Calculated properties

We ran r2SCAN on an O atom (bonded to 3 Ga; 2.35 Å from the defect) at interstitial H (charge -1; as H on metal; nearest metals Ga at 1.6 Å, Ga at 2.3 Å, Ga at 2.6 Å, Ga at 3.0 Å and Ga at 3.2 Å) in Ga-Zn-O in the amorphous phase (Ga:Zn at. ratio 5:1) (remark: not checked against measurements; a learned potential made the glass; usually not the lowest form at this charge; without the cell's charged background, about 0.2 eV higher per unit of positive charge; with the core hole its sign may differ) and found that its initial-state O 1s binding-energy shift (relative to its element's mean in the defect-free film) is -0.02 eV and its initial-state O 1s binding-energy shift (relative to the same atom without the defect) is -0.19 eV. We ran harmonic transition-state theory on rev-vdW-DF2 on the reaction Ru(CO)4* → Ru(CO)3* + CO* on Ru(0001) precovered with 7.9 NH per nm² (1.02 nm² cell) (remark: this method missed its lab check on clean surfaces' barriers; a ligand is bound by another atom than usual; the layer rearranges into a higher form than its reference, and a lower one may exist; may be too fast, as any rise to the separated fragments isn't counted) and found that its log10 of the forward rate constant in s⁻¹ (200 °C) is 13.0, its log10 of the forward rate constant in s⁻¹ (300 °C) is 13.1 and its log10 of the forward rate constant in s⁻¹ (400 °C) is 13.1. When the band of the O-H stretch of hydrogen-bonded OH bonded to Si (one mode per cell) at the reacting site after the step O-H* + HfCl4 → O-HfCl3* + HCl on Si(111) with a full monolayer of OH groups in on-top sites (simulation cell of 1.2 nm²) is calculated with r2SCAN+rVV10 (remark: an idealized termination; the product may have lower forms; rough for a hydrogen-bonded group), the anharmonic wavenumber (Morse estimate) is 3325 cm-1. We ran PBEsol + harmonic transition-state theory on rescaled r2SCAN geometries and vibrations on migration of the O interstitial in CNb in Fm-3m, No. 225 (at the energy minimum O displaces one C atom and sits on its lattice site) (remark: not checked against measurements; most of the impurity would be trapped at vacancies, so a measured diffusivity would be lower; reaching this path from the most stable site may cost more) and found that its log10 of the diffusivity in m²/s (100 °C) is -26.9, its log10 of the diffusivity in m²/s (400 °C) is -18.4, its log10 of the diffusivity in m²/s (800 °C) is -14.5, its activation energy of diffusion (Arrhenius slope at 400 °C) is 1.40 eV and its log10 of the diffusion prefactor D0 in m²/s (400 °C) is -7.9. When a complex of a substitutional Ga impurity at the Zr site and a substitutional Ga impurity at the Zr site in monoclinic O2Zr in P21/c, No. 14 (charge -2, atom: Ga with 6 O at 1.94 to 2.32 Å, part of the defect) is calculated with r2SCAN, the Bader charge of Ga (ground state) is 1.99 e. We ran r2SCAN+rVV10 on SrTiO3 perovskite (1 In replacing Ti, 1 H interstitial, 8-f.u. cell) (lowest-energy config. found, stress = 0, SG P1, pseudocubic a ≤ b ≤ c) (remark: this method missed its lab check; the cell is polar, so this may be a frozen ferroelectric's response; omits the quantum motion that keeps real SrTiO3 non-polar) and found that its soft-mode share of the ionic permittivity along c is 0.19. We ran r2SCAN ΔSCF on r2SCAN+rVV10 geometries on an O atom (in C2H5O; bonded to C, and to Ti of the surface; accepting an H bond from O) of the adsorbed product of the step OH* + EtOH → OEt* + H2O on hydroxylated anatase TiO2(001), with 4.7 terminal OH per nm² (coverage 0.78 per nm²) (remark: not checked against measurements; the real surface's full reconstruction is left out; the product may have lower forms) and found that its core-level O 1s binding-energy shift (relative to O bonded to H and C in gaseous EtOH) is -1.97 eV, its initial-state part of the O 1s shift (relative to O bonded to H and C in gaseous EtOH) is 1.17 eV and its final-state (screening) part of the O 1s shift (relative to O bonded to H and C in gaseous EtOH) is -3.14 eV. When the metathesis reaction CuCl + GeH4 → CuH + GeH3Cl in the gas phase is calculated with CCSD(T)//ωB97X-D3(BJ) (remark: not checked against measurements), the reaction enthalpy at 298 K is 56.0 kJ/mol. When a free-standing (101) film of 6 cation layers cut from tetragonal (P42/nmc) ZrO2 (indexed on a 3.6 × 3.6 × 5.2 Å cell, bare, doped with 1 Be for Zr and 1 O vacancy per 45 Å² cell, dopants in the middle layers) is calculated with LDA on r2SCAN+rVV10 geometries (remark: not checked against measurements; the doped film is only metastable), the solution energy (taking up wurtzite BeO and giving off monoclinic ZrO2) is 2.790 eV per Be and the magnitude of the change on doping in the vacuum-level step is 0.27 eV. When the aqueous cleavage of the Si-O bond of Si(OH)2-O in the ring Si(OH)2O(SiH2O)4 (a cluster model of SiO2) by two HF (1 M pre-complexed etchant, +3 explicit H2O, associative route) is calculated with LC-ωPBE-D3(BJ)/SMD//B3LYP-D4 (remark: this method missed its lab check; in ωB97M-V/SMD it lies below a neighboring minimum, so is no barrier from that side; a structure keeps a stray imaginary mode), the Gibbs energy of the third transition state relative to the separated reactants (Si-O breaks, 25 °C) is 40.9 kJ/mol. When the aqueous oxidation of the Si-H bond of Si(SiH3)2F-H (a cluster model of silicon) by H2O2 with F⁻ (3 further explicit waters, etchant at 1 mol/L, its parts already together, multistep oxidation) is calculated with DLPNO-CCSD(T)/CBS//B3LYP-D4 plus ωB97M-V/SMD solvation (remark: this method missed its lab check; the change with temperature is unreliable), the log10 of the Eyring rate per bond in s⁻¹ (80 °C, 1 mol/L of preassociated etchant) is 0.5. We ran r2SCAN ΔSCF on r2SCAN+rVV10 geometries on a C atom (bonded to O and 2 C, and to Ir of the surface; C-O 1.44 Å, C-C 1.50 to 1.51 Å, C-surface Ir 2.18 Å; one of 2 alike) of intact adsorbed Ir(acac)3 on bare Ir(111) (coverage 0.63 per nm²) (remark: its lab check passed, but had no case like this) and found that its core-level C 1s binding energy (from the Fermi level, calibrated to one measured line) is 285.10 eV. When In_i at the a-SiO2/a-InGaZnO4 interface (model no. 2) (0.6 Å into the amorphous SiO2 from interface 1, bonded to 6 O at charge +3, bonded to 6 O at charge +1, Fermi level at the VBM of amorphous InGaZnO4, against tetragonal In) is calculated with r2SCAN (remark: one site in one model; includes a wider rearrangement of the stack; not converged with the cell's size; not checked against measurements), the formation energy (charge +3) is -4.96 eV. When Cd on Ga's site next to interstitial H in zinc-blende GaP in F-43m (charge -1, spin 1/2, about C3v symmetry, nucleus: P with 1 H at 1.51 Å, 3 Ga at 2.35 to 2.36 Å and 1 Cd at 2.68 Å, 1.51 Å from the atom with the most spin) is calculated with DD-PBE0 on HSE06 geometries (remark: this charge is never the stable one), the net spin on the atom (in its Voronoi cell) is 0.121 electrons. We ran r2SCAN on an O atom (bonded to 2 Ga and 1 Zn; 3.45 Å from the defect) at interstitial H (charge +1; as a hydroxyl; nearest metals Zn at 2.5 Å, Ga at 2.5 Å, Zn at 2.6 Å, Zn at 2.9 Å and Zn at 3.1 Å) in Ga-Zn-O in the amorphous phase (Ga:Zn at. ratio 1:2) (remark: not checked against measurements; a learned potential made the glass; without the cell's charged background, about 0.2 eV higher per unit of positive charge; with the core hole its sign may differ) and found that its initial-state O 1s binding-energy shift (relative to its element's mean in the defect-free film) is 0.37 eV and its initial-state O 1s binding-energy shift (relative to the same atom without the defect) is 0.18 eV. When a single CO molecule on free-standing graphene with a 6-atom ring vacancy (in the physisorbed state) is calculated with RPBE-D3(0) on r2SCAN+rVV10 geometries (remark: the molecule can also react with the sheet), the size of the largest atomic moment that opposes the main one (in its PAW sphere) is 0.52 μB and the size of the largest atomic moment (in its PAW sphere) is 0.52 μB.